Compound  System  Functional  Remark  Bader charge of Hf (ground state) [e]  Bader charge of Hf (with the core hole, counting its charge) [e]
amorphous HfO2 bearing 6.7 OH groups per square nanometer  surface Hf atom (bonded to 6 O, and to N of the adsorbate; 3.0 Å below the adsorbate-free surface's top heavy atom) beside reacted Hf(NMe2)4 (turned into C8H25HfN4 (with H from the slab, on Hf and O)), areal coverage of 0.84 per square nanometer  r²SCAN on r²SCAN+rVV10 geometries  one small patch, and a learned potential made the glass; other products may be lower  2.65  2.77